DFT results

anatase TiO2/SnO2 (100) superlattice, 2 and 2 cation planes in turn, stress-free, space group Pmna | PBEsol (remark: not checked against measurements) | lowest Γ-point optical phonon frequency (48-atom cell, no LO-TO splitting) 42 cm-1 | maximum zone-center optical frequency ω_max for the 48-atom cell excluding LO-TO splitting 794 cm-1
rutile-type TiO2 with 4 Mg and 8 Sb substituted on the Ti sublattice per 12-formula-unit cell, lowest arrangement found, stress-free, space group P42/mnm | PBEsol (remark: not checked against measurements) | lowest Γ-point optical phonon frequency (36-atom cell, no LO-TO splitting) 97 cm-1 | maximum zone-center optical frequency ω_max for the 36-atom cell excluding LO-TO splitting 760 cm-1